Q: What does r2SCAN-L give for InAuPd2 [P4/mmm]?
A: The density of states within about 0.4 eV of the Fermi level is 0.219 states/eV per atom.

Task: estimate the r2SCAN result for Hf substituting for Zr in Zr3Zn3N [Fd-3m] (1 in 12).
Answer: substitution energy 0.14 eV

Task: estimate the PET-OMat-S+D3(BJ) (machine-learned potential) result for SbSe2 [C2/m].
Answer: formation energy -0.22 eV/atom

Q: What does r2SCAN give for Pt_Ru in CoRuVSi3 [R3m] (substitution level 1/4)?
A: The substitution energy is -0.76 eV.

Q: What does HSE06 give for the (110) surface of HfPtNiIn [F-43m] (9.0 Å film) (remark: doubtful: it includes the strain energy of another functional's geometry)?
A: The surface energy is 1.52 J/m2.

Task: estimate the r2SCAN result for neutral Ag_Zn (14-fold site) in Zn3Cu2Ag [P4/mmm] (24-atom simulation cell).
Answer: mean outward shift of the defect site's first shell of neighbours 0.048 Å and largest shift of a host atom 0.090 Å

Task: estimate the HSE06 result for the (1 0 0) face of ZnNi2Co [I4/mmm] (7.1 Å thick layer).
Answer: theoretical band gap 0.00 eV

Q: What does MACE-MPA-0 (machine-learned potential) give for Mn substituting for Co in NbIrCo2 [P4/mmm] (1 in 16)?
A: The substitution energy is 0.28 eV.

Task: estimate the HSEsol result for the (0 0 1) face of La3PSe2 [Immm] (19.2 Å thick layer) (remark: doubtful: it includes the strain energy of another functional's geometry).
Answer: surface energy 0.82 J/m2

Q: What does r2SCAN give for neutral antisite vanadium on the Ru sublattice in RuV7 [Im-3m] (32-atom simulation cell)?
A: The density of states within about 0.4 eV of the Fermi level is 1.315 states/eV per atom.

Q: What does PBEsol give for Tc_Re in scheelite-type rubidium perrhenate (substitution level 1/8)?
A: The theoretical widest gap near the Fermi level is 3.789 eV and the theoretical gap between filled and empty levels is 3.789 eV.

Q: What does r2SCAN give for neutral H_i in Zn3RuCa2 [R-3m] (24 atoms per supercell, pure elements as reference)?
A: The formation energy is -0.30 eV.